DFT results

[r2SCAN+rVV10] MoTeSe [Pnnm, #58]: formation enthalpy = -0.5 eV/atom